Task: estimate the PBEsol+DMFT at 600 K result for cubic Ba$_2$RuTaO$_6$ [Fm$\bar{3}$m] (double counting: following, bands: pbesol, kelvin: 600).
Answer: relative contribution of one type of magnetic ion to the states at the poorer band edge (DMFT) 76 %

Task: estimate the PBEsol+DMFT at 600 K result for KMnO2 [Cmcm, #63] (double counting: following, bands: pbesol, kelvin: 600).
Answer: relative contribution of one type of magnetic ion to the states at the poorer band edge (DMFT) 59 %

Q: What does PBEsol+DMFT at 600 K give for FeO [Immm]?
A: The relative contribution of one type of magnetic ion to the states at the poorer band edge (DMFT) is 0.00 %.